DFT results

Within r²SCAN, La on Hf's site next to interstitial H in HfO2 (Pca21) (charge -2, C1 symmetry, local vibrational mode: the 2nd highest of 3) is found to have a harmonic vibrational frequency of 1185 cm^-1, an ω_harm (defect H → D) of 869 cm^-1 and a harmonic LVM frequency with one ¹⁶O located 2.27 Å from the defect H replaced by ¹⁸O of 1183 cm^-1.
The H_{i}–V_{Sb} center in zinc blende GaSb (charge +2, C3v symmetry, local vibrational mode: the highest of 2, mainly a stretch of Ga-H) was studied in PBEsol at r²SCAN's lattice, where its ω_harm (64-site cell, 1 k-point) equals 1683 cm^-1.
Within r²SCAN+rVV10, the band of the bend of SiH bonded to three Si (2 modes per cell) at the reacting site after the step Cl* + H* → HCl(g) (at two top atoms that face each other across a trough (Ge-Cl and Ge-H)) on otherwise H-covered Si(110) (1.3 nm² cell) (remark: the product may have lower forms) is found to have a harmonic vibrational frequency (intensity-weighted average) of 623 cm^-1 and a harmonic vibrational frequency upon H-to-D isotopic substitution of 466 cm^-1.
Within r²SCAN+rVV10, a loss peak (mostly the symmetric C-H stretch of CH3 bonded to O) in the infrared difference spectrum (after less before, reacting groups only, field normal to the surface, 20 cm-1 line width) of the step OMe* → O* + CH3* (earlier: OMe is adsorbed alone) on bare (111)-oriented Rh (computational cell 1.0 nm² in area) (remark: such values missed their lab check in r2SCAN+rVV10; the product may have lower forms) is found to have a harmonic frequency of 2998 cm^-1.